crystal & method & remark & log10 of the holes per cm³ & acceptor level [eV] & log10 of the solubility per cm³ & supersaturation [eV] \\
\hline
4H-SiC, doped with 10^18.35 cm⁻³ B, grown at 2100 °C with anion share 1 and 10^−4 bar of hydrogen, annealed at 1600 °C & VASP (PBEsol) & hydrogen from H2 or its compound with the anion, whichever gives it the lower chemical potential & 17.69 & 0.160 & 20.04 & -0.982 \\